tetragonal Hf2Au [I4/mmm, #139] by PBE → average DOS within approximately ±0.2 eV of the Fermi level 0.365 states/eV per atom, ⟨vF⟩ 4.842 10⁵ m/s
tetragonal Fe3Co3Zn2C2 [P4mm, #99], +2% (001) biaxial strain by PBEsol → average DOS within approximately ±0.2 eV of the Fermi level 0.790 states/eV per atom, degree of spin polarisation around EF -68.50 %, maximum local spin moment 1.521 Bohr magnetons, strain energy per atom 13.12 meV per atom, avg. in-plane stress (+ = tension) 9.694 GPa